First-principles data

rev-vdW-DF2 run on α-cristobalite SiO₂(101) with a single-silanol density of 4.9 nm⁻², band of the bend of OH bonded to Si (mixed with the Si-O stretch of OH bonded to Si; the higher in wavenumber of 2 such; one mode per cell) at the reacting site after the step O-HfI3* + H2S → O-HfI2(SH)* + HI (earlier: HfI4 binds at O-H and loses I as HI), 1.6 nm² cell (remark: such values missed their lab check in r2SCAN+rVV10; the product may have lower forms) finished: ω_harm = 991 1/cm
r2SCAN+rVV10 run on hydrogen-terminated silicon (100)-(2×1) with one hydrogen atom at each end of every dimer, band of the bend of CH bonded to two C and Hf (mixed with the C-C stretch of CH bonded to two C and Hf; the 4th highest in wavenumber of 6 such; 2 modes per cell) at the reacting site after the step Si-H* + Hf(MeCp)2Me(OMe) → Si-Hf(MeCp)2(OMe)* + CH4, 1.2 nm² cell (remark: the product may have lower forms) finished: intensity-weighted harmonic frequency ΣI_iω_i/ΣI_i = 952 1/cm